Computed values

[PBEsol] NaTiTaS4 [P2/m]: formation enthalpy = -1.3 eV/atom
[r²SCAN+rVV10] ScO [Fm-3m]: formation enthalpy = -3.2 eV/atom